Simulation summary

r2SCAN gives SrScIr (P4/nmm) a shear modulus of 25 GPa and a tensile modulus of 64 GPa.
r2SCAN gives Tl2Co5O10 (P-1) a shear modulus of 31 GPa and a tensile modulus of 81 GPa.
r2SCAN predicts that VNiB (Pnma) has a shear modulus of 179 GPa and a tensile modulus of 443 GPa.
r2SCAN predicts that K2Ba5Mg3H18 (R-3m) has a shear modulus of 20 GPa and a tensile modulus of 49 GPa.